| formula | symmetry | functional | remark | result |
|---|---|---|---|---|
| Mg3ZnO4 | I4/mmm | r2SCAN | - | total magnetic moment per atom 0.00 μB/atom |
| Hf-doped Cu (dilute limit, −0.5 GPa, 400 °C) | - | VASP (PBE) | positive pressure is hydrostatic tension | exchange barrier 0.309 eV; lattice relaxation volume of the solute 11.5 Å3; attempt frequency 3.58 THz; common logarithm of the diffusion constant of the solute in cm²/sec -13.90 |
| Tl3SeBr | Pnma, no. 62 | r2SCAN | - | calculated minimum direct energy gap 1.57 eV |
| solid solution of 25 mol% MoS2 in WS2, Nb-doped at a level of 10^20.62 cm⁻³, grown under hydrogen (10^−4 bar, 800 °C, anion share 1) and thermally annealed at 675 °C | - | Our DFT code (r2SCAN) | hydrogen from H2 or its compound with the anion, whichever gives it the lower chemical potential; in holes, at the solubility limit | base-10 logarithm of the doping limit per cm³ 20.46 |